First-principles data

1. hydroxylated α-cristobalite SiO2(101) with 4.9 single silanols per nm², reaction Sn-O-H* + HfCl4 → Sn-O-HfCl3* + HCl (next cycle's ligand exchange; following O-H* + SnCl4 → O-SnCl3* + HCl and then O-SnCl3* + H2O → O-SnCl2(OH)* + HCl and then O-SnCl2(OH)* + H2O → O-SnCl(OH)2* + HCl and then O-SnCl(OH)2* + H2O → O-Sn(OH)3* + HCl; the grafted Sn is bonded to one O and one OH of the surface), lateral cell area of 1.63 nm²: transition-state theory on rev-vdW-DF2//r²SCAN+rVV10 (remark: r2SCAN+rVV10 missed its lab check on barriers; a lower path may exist; the products lie above the transition state) log10 of the rate constant of crossing the barrier in s⁻¹ (from the adsorbed state, 100 °C) 1.4, log10 of the rate constant of crossing the barrier in s⁻¹ (from the adsorbed state, 200 °C) 4.0, log10 of the rate constant of crossing the barrier in s⁻¹ (from the adsorbed state, 300 °C) 5.7, log10 of the rate constant of crossing the barrier in s⁻¹ (from the adsorbed state, 400 °C) 6.9
2. bare Si(001)-2×1 surface, reaction Ge (second layer) + Si (top layer) → Ge (top layer) + Si (second layer) (direct exchange between the top two layers; the two bonded atoms swap places directly, with no adatom or vacancy to help), lateral cell area of 2.36 nm²: transition-state theory on RPBE//r²SCAN+rVV10 (remark: not checked against measurements; a bare dimer is flat rather than buckled in some state) log10 of the rate constant of crossing the barrier in s⁻¹ (400 °C) 3.1, log10 of the rate constant of crossing the barrier in s⁻¹ (600 °C) 5.4, log10 of the rate constant of crossing the barrier in s⁻¹ (800 °C) 6.9, log10 of the rate constant of crossing the barrier in s⁻¹ (1000 °C) 7.9